- monoclinic In$_2$GaSe$_3$ [Cm, monoclinic], 2D slab, 1 layer: PET-OMat-S+D3(BJ) (machine-learned potential) cleavage energy 0.30 J/m²
- 1T-HfS$_2$ [P-3m1, trigonal], 2D slab, 2 layers: PBE+D3(BJ) cleavage energy 0.42 J/m²
- BiSbSe3 [C2/m], sheet, 2 layers: PBE+D3(BJ) cleavage energy 0.41 J/m²
- rhombohedral graphite (C) [R-3m, rhombohedral], 2D slab, 1 layer: rev-vdW-DF2 cleavage energy 0.36 J/m²
- monoclinic WMoS$_2$Se$_2$ [Cm, monoclinic], 2D slab, 2 layers: PBE+D3(BJ) cleavage energy 0.58 J/m²
- monoclinic W$_4$S$_3$O$_5$ [Cm, monoclinic], 2D slab, 2 layers: MACE-MPA-0+D3(BJ) (machine-learned potential) cleavage energy 0.12 J/m²
- monoclinic NaBiCl$_4$ [C2/m, monoclinic], 2D slab, 2 layers: PBE+D3(BJ) cleavage energy 0.18 J/m²
- monoclinic HfZrSSe$_3$ [Pm, monoclinic], 2D slab, 2 layers: PBE+D3(BJ) cleavage energy 0.44 J/m²
- monoclinic Sn$_2$AsPCl$_2$ [Pm, monoclinic], 2D slab, 2 layers: rVV10 cleavage energy 0.43 J/m²
- monoclinic SnSSe [Cm, monoclinic], 2D slab, 1 layer: r2SCAN+D3(BJ) cleavage energy 0.28 J/m²
- monoclinic MgZnBr$_4$ [C2/m, monoclinic], 2D slab, 1 layer: PBE+D3(BJ) cleavage energy 0.21 J/m²
- rhombohedral W$_4$SeS$_7$ [R3m, rhombohedral], 2D slab, 1 layer: PBE+D3(BJ) cleavage energy 0.55 J/m²
- monoclinic BiSbTe$_3$ [Cm, monoclinic], 2D slab, 1 layer: PET-MAD-S 1.6+D3(BJ) (machine-learned potential) cleavage energy 0.33 J/m²
- trigonal HfSTe [P3m1, trigonal], 2D slab, 2 layers: PBE+D3(BJ) cleavage energy 0.44 J/m²
- monoclinic Bi$_3$SbTe$_6$ [Cm, monoclinic], 2D slab, 1 layer: PBE+D3(BJ) cleavage energy 0.45 J/m²
- rhombohedral MnBi$_2$Se$_2$Te$_2$ [R-3m, rhombohedral], 2D slab, 2 layers: LDA cleavage energy 0.29 J/m²